DFT results

| Formula | Space group | Functional | Shear modulus G [GPa] | Elastic modulus (E) [GPa] | Poisson's ratio ν | Mass density [g/cc] | Hydrostatic bulk modulus [GPa] | Universal anisotropy factor A_U | experiment |
|---|---|---|---|---|---|---|---|---|---|
| CrGeON | #26 | r2SCAN meta-GGA | 44.9 | 99.1 | 0.10 | 4.73 | 33.2 | 3.1 | - |
| K₃RuO₃ | #63 | r2SCAN meta-GGA | 17.0 | 43.9 | 0.29 | 3.20 | 34.8 | 0.46 | - |
| HoFeGe2 | P21/m | r2SCAN meta-GGA | 41.5 | 109 | 0.31 | 8.44 | 94.2 | 0.41 | - |
| BaHfS3 | C2/m | r2SCAN+rVV10 | 18.3 | 48.6 | 0.33 | 5.43 | 45.2 | 7.7 | - |
| KHg | #2 | r2SCAN meta-GGA | 4.7 | 12.4 | 0.31 | 5.32 | 10.8 | 2.2 | density 5.47 g/cm³ (KHg type, triclinic) |
| Ca₂As₃ | #13 | r2SCAN meta-GGA | 29.1 | 72.1 | 0.24 | 4.21 | 45.6 | 0.30 | - |
| Ca₂Cu₃AlGe₄ | #115 | r2SCAN meta-GGA | 46.8 | 119 | 0.27 | 5.53 | 84.8 | 0.05 | - |
| YCo₂B₆ | #71 | r2SCAN meta-GGA | 150 | 373 | 0.24 | 5.72 | 240 | 0.38 | - |
| Sr₆MgW₄O₁₈ | #1 | r2SCAN+U | 39.0 | 102 | 0.31 | 6.24 | 85.5 | 0.45 | - |
| Rh₂IrPt₉ | #123 | r2SCAN meta-GGA | 85.8 | 232 | 0.35 | 19.9 | 265 | 0.25 | - |
| NaB6C6N12H30I | R-3 | r2SCAN+rVV10 | 7.4 | 19.3 | 0.30 | 1.45 | 15.8 | 0.12 | - |
| LaFeRhP₂ | #119 | r2SCAN meta-GGA | 39.7 | 105 | 0.33 | 6.87 | 95.8 | 1.3 | - |
| Nb5Si3N | P63/mcm | r2SCAN meta-GGA | 129 | 323 | 0.25 | 7.14 | 216 | 0.04 | - |
| RbTmO₂ | #166 | r2SCAN meta-GGA | 57.1 | 143 | 0.25 | 7.27 | 94.0 | 0.82 | - |
| C₁₄H₂₀O₆ | #2 | r2SCAN+rVV10 | 4.6 | 12.2 | 0.32 | 1.34 | 11.3 | 3.2 | - |
| SrMgCo(PO₄)₂ | #2 | r2SCAN+U | 41.3 | 106 | 0.28 | 3.91 | 72.8 | 1.7 | - |
| C8H6Cl3NO | Pc | r2SCAN+rVV10 | 6.9 | 18.0 | 0.29 | 1.81 | 13.7 | 3.1 | - |
| AgNi(SO₄)₂ | #2 | r2SCAN+U | 25.5 | 59.7 | 0.17 | 3.97 | 23.2 | 3.4 | - |
| SrPdSn₂ | #166 | r2SCAN meta-GGA | 27.1 | 70.1 | 0.29 | 6.73 | 52.8 | 2.2 | - |
| SrAu₄Sn₆ | #121 | r2SCAN meta-GGA | 17.4 | 47.9 | 0.38 | 9.21 | 66.9 | 0.59 | - |
| Cs₃Fe₂Cl₉ | #164 | r2SCAN+U+rVV10 | 12.9 | 32.2 | 0.25 | 3.58 | 21.3 | 0.44 | - |
| La₂Cu₂Al₃ | #12 | r2SCAN meta-GGA | 40.8 | 104 | 0.27 | 5.56 | 76.7 | 0.45 | - |
| Co2RuZnN | P4/mmm | r2SCAN meta-GGA | 110 | 284 | 0.29 | 8.93 | 224 | 0.21 | - |
| Ca₂LaNi₆Zn₉ | #191 | r2SCAN meta-GGA | 40.2 | 106 | 0.32 | 6.88 | 97.4 | 0.02 | - |
| HfMo2O8 | P-31c | r2SCAN+rVV10 | 19.4 | 49.2 | 0.27 | 4.96 | 27.5 | 1.7 | - |
| Fe₄Co₄Ni₅ | #87 | r2SCAN meta-GGA | 83.8 | 221 | 0.32 | 8.72 | 202 | 1.8 | - |
| Sc2Pd3In | P-3m1 | r2SCAN meta-GGA | 39.8 | 108 | 0.36 | 8.25 | 127 | 0.89 | - |
| CuMn2Ti3(PO4)6 | P1 | r2SCAN+U | 44.8 | 120 | 0.34 | 3.32 | 126 | 1.6 | - |
| Ca₂IrZnC | #123 | r2SCAN meta-GGA | 46.2 | 116 | 0.26 | 5.85 | 70.6 | 3.6 | - |
| Nb₃W₃Mo₂ | #71 | r2SCAN meta-GGA | 101 | 267 | 0.32 | 12.9 | 254 | 0.32 | - |
| Zr2Co2Zn | Immm | r2SCAN meta-GGA | 48.4 | 130 | 0.35 | 7.67 | 141 | 0.58 | - |
| SmCo₂P₂ | #139 | r2SCAN meta-GGA | 104 | 251 | 0.20 | 7.70 | 139 | 0.40 | - |